Crystal	Space group	Case	Theory	Remark	Result
CuTlF<sub>3</sub>	No. 140	-	DFT (PBEsol)	-	density of states within about 0.2 eV of the Fermi energy 0.263 states/eV per atom; elastic constant C<sub>11</sub> 60.56 GPa; elastic constant C<sub>12</sub> 13.39 GPa; elastic constant C<sub>13</sub> 52.21 GPa; elastic constant C<sub>33</sub> 137.0 GPa; elastic constant C<sub>44</sub> 25.90 GPa
antifluorite lithium oxide	-	hafnium at the lithium position, 1/32 substitution	DFT (PBEsol)	doubtful	substitution energy 5.80 eV